Computed values

Task: estimate the r2SCAN-D4//ωB97X-D3(BJ) result for ion-pair production in the gas phase (e + ReBr5 → ReBr4⁺ + Br⁻ + e) (remark: not checked against measurements).
Answer: E_th (thermochemical, 0 K) 6.49 eV

Task: estimate the ωB97M-V//ωB97X-D3(BJ) result for the gas-phase dissociative electron attachment e⁻ + CH2NMe2 → NMe2⁻ + CH2 (parent molecule: dimethylaminomethyl radical) (remark: not checked against measurements).
Answer: E_th (thermochemical, 0 K) 3.67 eV

Q: What does B2GP-PLYP-D3(BJ)//ωB97X-D3(BJ) give for the gas-phase dissociative electron attachment e⁻ + BEt → B + C2H5⁻ (remark: not checked against measurements)?
A: The E_th (thermochemical, 0 K) is 3.98 eV.

Task: estimate the ωB97M-V//ωB97X-D3(BJ) result for the gas-phase dissociative electron attachment e⁻ + SeMe(NHMe) → Se(NHMe) + CH3⁻ (remark: not checked against measurements).
Answer: E_th (thermochemical, 0 K) 2.21 eV

Task: estimate the r2SCAN-D4//ωB97X-D3(BJ) result for the gas-phase ion-pair formation e⁻ + Zr(OMe)4(CO) → Zr(OMe)4⁻ + CO⁺ + e⁻ (remark: not checked against measurements).
Answer: E_th (thermochemical, 0 K) 14.30 eV

Q: What does r2SCAN-D4//ωB97X-D3(BJ) give for the gas-phase ion-pair formation e⁻ + Zr(MeCp)(OMe) → Zr(OMe)⁺ + MeCp⁻ + e⁻ (remark: not checked against measurements)?
A: The E_th (thermochemical, 0 K) is 8.72 eV.

Task: estimate the PBE0-D3(BJ)//ωB97X-D3(BJ) result for the gas-phase dissociative electron attachment e⁻ + mmp → CH3OCH2C(CH3)2⁻ (as loosely held pieces) + O (parent molecule: 1-methoxy-2-methyl-2-propoxyl radical) (remark: not checked against measurements).
Answer: E_th (thermochemical, 0 K) 3.01 eV

Task: estimate the B2GP-PLYP-D3(BJ)//ωB97X-D3(BJ) result for the AlH2(AsH3)⁻ + H dissociation channel of electron attachment to an isolated AlH3(AsH3) molecule (remark: not checked against measurements).
Answer: E_th (thermochemical, 0 K) 2.71 eV

Q: What does PBE0-D3(BJ)//ωB97X-D3(BJ) give for the gas-phase dissociative electron attachment e⁻ + SiHMe(OEt) → SiHMe⁻ + OEt (remark: not checked against measurements; a structure keeps a stray imaginary mode)?
A: The E_th (thermochemical, 0 K) is 2.90 eV.

Q: What does B2GP-PLYP-D3(BJ)//ωB97X-D3(BJ) give for the gas-phase dissociative ionization e⁻ + Bi(OMe)3 → Bi(OMe)2 + OCH3⁺ (rearranged) + 2 e⁻ (remark: not checked against measurements)?
A: The E_th (thermochemical, 0 K) is 9.97 eV.

Q: What does PBE0-D3(BJ)//ωB97X-D3(BJ) give for the gas-phase dissociative ionization e⁻ + SiMeF → SiF⁺ + CH3 + 2 e⁻ (remark: not checked against measurements)?
A: The E_th (thermochemical, 0 K) is 10.65 eV.

Q: What does B2GP-PLYP-D3(BJ)//ωB97X-D3(BJ) give for the gas-phase dissociative electron attachment e⁻ + InMe2(StBu) → InMe2⁻ + StBu (remark: not checked against measurements)?
A: The E_th (thermochemical, 0 K) is 1.99 eV.